Computed values

compound & symmetry & case & method & ¹⁷O quadrupolar coupling constant CQ [MHz] & integrated spin magnetization in the atom's Voronoi volume [electrons] \\
\hline
monoclinic HfO2 & P21/c & La on Hf's site next to interstitial Li, charge +2, spin 1, about C1 symmetry, nucleus: O with 1 O at 2.10 Å and 4 Hf at 2.17 to 2.49 Å, 4.81 Å from the atom with the most spin & r²SCAN on HSE06 geometries & -6.47 & 0.432 \\